{"formula": "trirutile Cr2TeO6", "case": "(211) surface plane", "xc": "r2SCAN", "E_surf [J m-2]": 1.43}
{"formula": "CeRh2GeSi", "sg": "#107", "case": "(103) surface plane", "xc": "r2SCAN", "E_surf [J m-2]": 1.40}
{"formula": "AgCuZnSiTe4", "sg": "#82", "xc": "HSE06", "calculated lowest direct bandgap [eV]": 0.99}
{"formula": "Li3Mg5PbBi3 intermetallic", "sg": "#160", "case": "(0001) surface plane", "xc": "r2SCAN", "remark": "may be polar", "E_surf [J m-2]": 0.44}